First-principles data

## GdPd (Cmcm, #63), -1.5% [010] uniaxial strain
LAK results
magnetic moment per atom: 3.76 μB per atom

## CoNiIn (P3m1), +3% biaxial strain in the (0001) plane
LAK results
magnetic moment per atom: 0.65 μB per atom

## CrF$_{2}$ (chromium(II) fluoride) (P2$_{1}$/c, #14), +2.4% (100) biaxial strain
DFT-LDA results
magnetic moment per atom: 1.33 μB per atom

## LaMnGa$_{2}$ (P4/mmm, #123), +2.4% (001) biaxial strain, out-of-plane dimension fixed
DFT (PBEsol) results
magnetic moment per atom: 0.82 μB per atom